DFT results

We ran r2SCAN+rVV10 on bis(acetylacetonato)dicarbonylruthenium adsorbed on bare ruthenium(0001) (supercell area of 1.57 nm²) (remark: the adsorbed molecule has a nearly broken bond) and found that its molecular adsorption energy (negative if bound) is -4.32 eV.